When a (110)-oriented surface of Ti₂TaFe in P4/mmm (film 6.3 angstroms in thickness) is calculated with PBEsol, the surface energy is 2.40 J/m². We ran sX-LDA on a (001)-oriented surface of GeSi₅ in P2/c (12.3 Å thick hydrogen-passivated film) and found that its calculated smallest direct gap is 1.430 eV. We ran HSE12 on a (112̄0)-oriented surface of Rh₃Cu in P6̄m2 (film 4.0 angstroms in thickness) (remark: doubtful: it includes the strain energy of another functional's geometry) and found that its surface energy is 1.96 J/m². We ran HSE06 on CsSiTe₃ in Cc and found that its calculated widest gap near the Fermi level is 1.955 eV and its calculated gap between filled and empty levels is 1.955 eV. When a substitutional nickel impurity at the cobalt site (Ni(Co)) in Mn₂Fe₅Co in I4/mmm (1 of 4 replaced) is calculated with r2SCAN, the lattice constant a is 5.816 Å, the lattice constant c is 5.804 Å, the mean distance from the doped site to its 8 nearest neighbours is 2.542 Å and the change in volume per atom is -0.158 %. We ran r2SCAN+SOC on a neutral titanium vacancy defect (Vac(Ti)) (site 1 of 2) in Ti₃Ta₂NbRu₆ in I4/mmm (24-atom host supercell) and found that its density of states within about 0.4 eV of the Fermi level is 0.513 states/eV per atom. When NaNbRhIn in F4̄3m is calculated with PBEsol, the volume is 16.7 Å³ per atom. We ran r2SCAN on Y₂Pt₆Si in R3̄m and found that its lattice constant a is 5.618 Å, its lattice constant c is 17.37 Å, its density is 14.44 g/cm³, its mean distance to the nearest neighbour is 2.512 Å and its shortest distance between two atoms is 2.392 Å.